{"compound": "Ru2HfSb", "space_group": "P4/mmm", "method": "DFT-r2SCAN", "reflectance (450 nm) [%]": 50, "reflectance (550 nm) [%]": 49, "reflectance (633 nm) [%]": 48, "reflectance (650 nm) [%]": 47}
{"compound": "La3Sn4Bi", "space_group": "I4/mcm", "method": "DFT-r2SCAN", "reflectance (450 nm) [%]": 53, "reflectance (550 nm) [%]": 53, "reflectance (633 nm) [%]": 52, "reflectance (650 nm) [%]": 52}